Compound  System  Method  Remark  Smallest-magnitude principal component of the Ir-193 HFC tensor [MHz]  Intermediate-magnitude principal value of the ¹⁹³Ir hyperfine tensor [MHz]  Iridium-193 hyperfine tensor eigenvalue with the largest absolute value [MHz]
low quartz (silica)  Ir$_{\mathrm{i}}$ defect, charge +2, spin 1/2, about C1 symmetry, nucleus: Ir with 5 O at 2.01 to 2.47 Å, part of the defect and with the most spin  HSE  transition-metal guests' couplings missed their lab check; much of the isotropic part may be the PAW potential's error; the PAW potential made test molecules' isotropic parts too large; the orbital term is left out, and may be large; the isotropic part lacks core polarization; in a test radical the isotropic part was over 25% off the all-electron value  172  179  225